substrate-free ZrO2 film with a thickness of 8 cation layers, cut parallel to the (110) plane of the polar Pca21 crystal, P ∥ c, 5 H2O(ads) per face, 37 Å² cell / PBEsol on r2SCAN+rVV10 geometries (remark: the same calculation in r2SCAN+rVV10 missed its lab check) / γ_surf (mean of both faces, relative to the crystal and free H2O at 0 K) -1.00 J/m2 / total-energy change on adsorption per H2O added to the pristine slab (negative if stabilizing) -1.173 eV
freestanding HfO2 membrane with (010) faces and 6 cation layers, derived from the antipolar orthorhombic Pbca polymorph, top and bottom surfaces each with 2 H2O added per 50 Å², Miller indices of the 10.0 × 5.2 × 5.0 Å cell / PBEsol on r2SCAN+rVV10 geometries (remark: the same calculation in r2SCAN+rVV10 missed its lab check) / γ_surf (mean of both faces, relative to the crystal and free H2O at 0 K) 0.41 J/m2 / total-energy change on adsorption per H2O added to the pristine slab (negative if stabilizing) -2.201 eV
freestanding Hf0.5Zr0.5O2 membrane with (211) faces and 5 cation layers, derived from the antipolar orthorhombic Pbca polymorph, cations ordered in alternating Hf and Zr planes, 4 H2O added to each face of the 90 Å² surface cell, Miller indices for a 10.0 × 5.2 × 5.1 Å cell / LDA on r2SCAN+rVV10 geometries (remark: the same calculation in r2SCAN+rVV10 missed its lab check) / γ_surf (mean of both faces, relative to the crystal and free H2O at 0 K) 0.23 J/m2 / total-energy change on adsorption per H2O added to the pristine slab (negative if stabilizing) -1.769 eV